First-principles data

With GGA-PBEsol, we obtain for Mn1 Ni3 in P6₃/mmc a largest atom-resolved magnetic moment of 2.84 μ_B, a magnetization of 1.21 T, a magnitude of the spin polarization at the Fermi level of 13 % and an energy gain of the FM state over the most stable alternative spin configuration of 22 meV per magnetic atom. Measurements on Mn1 Ni3 (Pm-3m) find an ordered moment of 3.18 μB (for Mn, ordered alloy, average Mn moment). Measurements on Mn1 Ni3 (Pm-3m) find a saturation magnetisation of 1.13 T (aged for maximum atomic ordering, approximate value).